Crystal; Space group; Case; Functional; Remark; Result
AlB5P5As; Pm; -1% uniaxial strain along [010]; PET-OMat-S (machine-learned potential); -; minimum optical phonon frequency ω_min at the Γ point (imaginary modes negative) 70.11 cm⁻¹
GaSc₄PS₂; P2/m; -; PET-OMat-S (machine-learned potential); -; compression modulus 87 GPa
AuFeO2; R-3m; -; GGA-PBEsol; doubtful: it relaxed to a cell whose proportions differ from the given one's by over 8%; V/N 11 Å^3/atom
Ni₂HfSi₂; I4/mmm; uniaxial [001] strain of -1%; DFT-LDA; -; V/N 13 Å^3/atom
Ba₂NI; R3̄m; -; r2SCAN meta-GGA; -; electron effective mass 0.55 m₀
Cs5AuSOSe; P4mm; -; DFT-LDA; -; enthalpy of formation -1.2 eV/atom
MgNaSb; P4/nmm; -; optB88-vdW; -; theoretical bandgap 1.1 eV
NiZr₂As₄; P4̄m2; -; OFR2; -; mean density of states in a window of roughly ±0.2 eV centred on EF 0.304 states/eV per atom
Ni₂PtRu₃; P3m1; -; GGA-PBEsol; -; "C13 175.6 GPa; C33 461.0 GPa; C44 91.63 GPa; highest spin moment of any atom 0.628 Bohr magnetons; polycrystalline Poisson's ratio ν (Hill average) 0.308; polycrystalline longitudinal elastic wave velocity vl 5.818 km/s"
Nb₂AlLuO₈; Cm; -; WC; -; electron effective mass 1.15 m₀
SnSrBr₆; Fm3̄m; -; GGA-PBEsol; -; V/N 44 Å^3/atom
Zn₃CdTeSSe₂; Amm2; -; DFT-LDA; -; enthalpy of formation -0.5 eV/atom
NbLuO₄; P2/c; -; SOGGA; doubtful: it includes the strain energy of another functional's geometry; enthalpy of formation -3.2 eV/atom
MgSiO₃; P2₁/m; -; HSE06+D3; -; mean Si-site bond distance (CN = 4) 1.641 angstrom
Sc3ZrCu2; P4/mmm; -2.4% biaxial strain in the (001) plane; GGA-PBEsol; -; V/N 18 Å^3/atom
Al₃Ga₄PAs₆; R3m; uniaxial [0001] strain of -3%; GGA-PBEsol; -; minimum optical phonon frequency ω_min at the Γ point (imaginary modes negative) 36.11 cm⁻¹
SnAuSb₂; Cmmm; at 1 gigapascals; PET-OMat-S (machine-learned potential); without LO-TO splitting; highest optical phonon frequency at Γ 135 cm⁻¹
Ti2ZnAl3; Cmmm; -; GGA-PBEsol; -; electron-phonon resistivity at 300 K 17 μΩ-cm
ScAl3Si2O10; Pnn2; -; r2SCAN+rVV10; -; electron effective mass 0.58 m₀
NiTiGe; P4/nmm; -; r2SCAN meta-GGA; -; V/N 14 Å^3/atom
AgAlGeS4; I-4; -; TM; -; enthalpy of formation -0.6 eV/atom
MoW₄; Fmmm; uniaxial [010] strain of +2.4%; HSE06 hybrid DFT; -; theoretical bandgap 0.0 eV
HfAu5; P-62m; -; optB88-vdW; -; mean density of states in a window of roughly ±0.2 eV centred on EF 0.574 states/eV per atom
Tl₃KBr₄; Pm3̄m; -; SCAN; doubtful: it includes the strain energy of another functional's geometry; excess enthalpy over a mechanical mixture of Fm3̄m KBr and Fm3̄m TlBr -2.609 meV per atom
In₂Ir₂B; Immm; at 1.5 gigapascals; AM05; -; mean density of states in a window of roughly ±0.2 eV centred on EF 0.319 states/eV per atom
In₂Mg₆Eu; P4/mmm; -; GGA-PBEsol; -; V/N 25 Å^3/atom
Co₃Ti; R3̄m; -; GGA-PBEsol; -; theoretical bandgap 0.0 eV
InCr₂; I4/mmm; -; GAM; -; minimum optical phonon frequency ω_min at the Γ point (imaginary modes negative) 187.1 cm⁻¹
La6Ti3O2; I4/mmm; -; MACE-MPA-0 (machine-learned potential); without LO-TO splitting; highest optical phonon frequency at Γ 333 cm⁻¹
WTiN₂; Pmm2; -; revTPSS; -; theoretical bandgap 0.0 eV
SrLa3Al8; P3m1; -; GGA-PBEsol; -; enthalpy of formation -0.4 eV/atom
NiFeP; P6̄2m; -; SevenNet-l3i5 (machine-learned potential); -; V/N 11 Å^3/atom